Crystal, Case, Method, ν_harm(¹⁵N) − ν_harm(¹⁴N) for isotopic substitution of the defect N [cm⁻¹]
2H-WSe2, "P at the Se position adjacent to N at the Se position (P_Se–N_Se), 2H polytype, at the measured lattice, charge 0, C1 symmetry, local vibrational mode: the 2nd highest of 7", r2SCAN, -19.0